compound  space group  system  theory  result
Fe3CoNi8  Cmmm  +0.5% biaxial strain in the (001) plane  HSE06  density of electronic states g(E) within roughly 0.4 eV on either side of the Fermi level 0.206 states/eV per atom; spin polarisation in the vicinity of the Fermi level 6.61 %; largest local spin magnetic moment μ_spin 3.472 μB; E_strained − E_unstrained 0.361 meV atom⁻¹; mean in-plane stress (negative in compression) 1.153 GPa
Nb8Mo6FeNi  Fmmm  -  PBEsol  density of electronic states g(E) within roughly 0.4 eV on either side of the Fermi level 0.783 states/eV per atom
TaW3S4Se4  Imm2  -  MVS  density of electronic states g(E) within roughly 0.4 eV on either side of the Fermi level 0.246 states/eV per atom
In5AlN3As3  P3m1  -  MS-B86bl  density of electronic states g(E) within roughly 0.4 eV on either side of the Fermi level 0.088 states/eV per atom